Simulation summary

amorphous In-Zn oxide (In:Zn = 1:5), O atom (neighbours Zn at 1.99 Å (which has 4 O), Zn at 2.00 Å (3 O), Zn at 2.01 Å (4 O), Zn at 2.15 Å (4 O); 2.68 Å from the defect) at an O vacancy (charge +1; the missing O was bonded to 4 Zn; nearest metals Zn at 1.8 Å, Zn at 2.1 Å, Zn at 2.3 Å, Zn at 2.6 Å and Zn at 3.6 Å) / LAK on r2SCAN geometries (remark: a learned potential made the glass; it may ionize in a larger cell; this form is never the stable one in HSE06) / integrated s spin density within the atom's PAW sphere 0.005 electrons / p-orbital spin population in the atom's PAW sphere 0.041 electrons
Mo(110)-(2×1)-O (θ = 1/2, 3-fold hollow sites), N atom (bonded to 2 N, and to 2 Mo of the surface) of intact adsorbed benzotriazole, coverage = 0.89/nm2 / r2SCAN on r2SCAN+rVV10 geometries / ground-state Bader charge of N -0.27 e / N Bader charge (core-hole state, incl. hole charge) -0.56 e / Bader electron gain ΔN of the adsorbate in response to core ionization (overestimates the transferred charge) 1.05
the reaction C2H5* → C2H4* + H* on Si-terminated tetragonal MoSi2(112) / RPBE//rev-vdW-DF2 / activation energy (Ea) relative to the adsorbed reactant state 1.93 eV
diamond cubic Si (Fd-3m), Sc on Si's site, charge 0, spin 1/2, about Cs symmetry, nucleus: Si with 4 Si at 2.32 to 2.36 Å, 2.32 Å from the atom with the most spin, mean of 2 alike / DD-PBE0 on HSE06 geometries (remark: sensitive to the k-mesh; rough, as it's sensitive to the k-mesh; the isotropic part lacks core polarization) / isotropic hyperfine constant a(²⁹Si) 3.65 MHz / b(²⁹Si) (A∥ = a + 2b) -2.75 MHz
free-standing (101) slab of polar orthorhombic (Pca21) HfO2 with 8 cation layers, [001] polar axis, 1×2 in-plane cell, 3 F⁻ per 73 Å² cell added to the positive side, each paired with one F replacing O on the negative side / r2SCAN+rVV10 (remark: not checked against measurements) / percentage change from bulk in the separation of cation layers 7 and 8 (labelled from the positively polarised face) -4.8 %
ZnInGaO4 (R3m), Sn on Zn's site / r2SCAN meta-GGA / Q_Bader(Sn), q = +2 2.47 e
single Rh adatom on Rh(111) with 25% of the surface-layer atoms replaced by Mo / r2SCAN+rVV10 (remark: not checked against measurements; the program warned about an electronic state; the slab's magnetism may be an artefact; the added element's arrangement is assumed) / hopping barrier along the easiest diffusion direction 0.838 eV
α-AlF3 (R-3c), interstitial W / DD-RSH-CAM (remark: a lower state may be missing; this method missed its lab check on levels) / ZPL energy for electron capture by the +3 charge state 7.90 eV / lattice reorganization energy λ (e⁻ capture, initial q = +3) 2.88 eV / average phonon energy ⟨ħω⟩ for electron trapping at a defect of charge +3 49 meV / lower bound on the Huang–Rhys factor S for electron capture in charge state +3 58.4 / classical barrier for nonradiative electron capture in the +3 charge state 2.19 eV / emission maximum assuming radiative electron capture by a center of charge +3 5.02 eV
tetragonal P42/nmc ZrO2 with Ge substituting 6.25% of the cations, epitaxially strained to the (111) plane of the polar phase at +1% biaxial strain, in its own lowest-energy orientation, single Zr30Ge2O64 SQS / r2SCAN meta-GGA (remark: not checked against measurements) / ε∞ (mean) 4.98
K2Cu5Te5 (Cmcm), r2SCAN-relaxed structure, a < b < c / GGA-PBEsol (remark: without dispersion, so weakly bound layers or chains may lie too far apart) / ρ₀λ product along a (constant mean free path approximation) 18.4 ×10⁻¹⁶ Ω m² / b-axis ρ₀λ figure of merit in the constant-mean-free-path approximation 695 ×10⁻¹⁶ Ω m² / c-axis ρ₀λ figure of merit in the constant-mean-free-path approximation 121 ×10⁻¹⁶ Ω m² / ρ×λ figure of merit (constant mean free path, from the isotropic average of the conductivity tensor) 46.8 ×10⁻¹⁶ Ω m²
Si3N4, N primary knock-on atom (PKA), β-Si3N4 structure type, [0.03 -0.27 0.24 1] recoil from a site on a threefold rotation axis with 3-fold silicon coordination, directed 41° away from a bonded neighbour, nitrogen atom 2.7 Å ahead lying 0.9 Å off the initial line of flight, 182-atom supercell at 0 K / r2SCAN molecular dynamics (remark: not checked against measurements) / stored energy of the relaxed damage for a recoil energy of 17.2 eV 8.59 eV
an isolated pair of neutral Sn and Ir atoms, lowest electronic state found, classical scattering by the repulsive part of the potential, by centre-of-mass energy / scalar-relativistic Hartree-Fock (remark: not checked against measurements) / momentum-transport cross section for collisions at 100 eV 5.73 Å² / momentum-transport cross section for collisions at 300 eV 3.73 Å² / momentum-transport cross section for collisions at 1000 eV 2.14 Å² / momentum-transport cross section for collisions at 3000 eV 1.21 Å²
bare Ru(0001) versus dried amorphous SiO2, with strained, exposed Si and 1.4 free OH per nm², initial uptake of tricarbonyl(trimethylenemethane)ruthenium after the inhibitor aniline (100 Pa; a layer with a one-molecule gap in each cell wherever it stays), under 10 Pa of precursor / transition-state theory on optB88-vdW//r2SCAN+rVV10 (no better than guessing on published processes) (remark: r2SCAN+rVV10 missed its lab check on sticking probabilities; first steps on ideal surfaces, not a film's selectivity; one patch of a glass that a learned potential made; the limits are for a further step that takes 1 s or no time; the slab has a lower form; this approach missed its lab check on selectivity; uptake on Ru(0001) may be too high) / lower limit of log10 of the uptake rate on Ru(0001) over that on dried SiO2 (350 °C) 5.0 / upper limit of log10 of the uptake rate on Ru(0001) over that on dried SiO2 (350 °C) 10.1
gaseous Mo(CO)4(N2), name: tetracarbonyl(dinitrogen)molybdenum / ωB97M-V//ωB97X-D3(BJ) / r.m.s. radius of the attached electron's orbital in the geometry-optimised anion 2.2 Å
the 180° domain wall on (100) in polar orthorhombic (Pca21) Hf0.5Zr0.5O2, with the tetragonal pattern kept and the polar layers in register, cations ordered in planes that alternate along c, at -3% biaxial strain across the polar axis / LDA on r2SCAN+rVV10 geometries (remark: not checked against measurements; the cell's two walls differ) / EDW 281.1 mJ/m² / barrier for the whole wall to move one step, with oxygen staying in its cation tetrahedron 67.3 mJ/m²
free pair of neutral ruthenium and rhodium atoms, lowest-energy state found, separate α and β spatial orbitals / scalar-relativistic r2SCAN / net number of unpaired electrons at 1.5 Å 1 / net number of unpaired electrons at 1.6 Å 1 / net number of unpaired electrons at 1.8 Å 3 / net number of unpaired electrons at 2 Å 5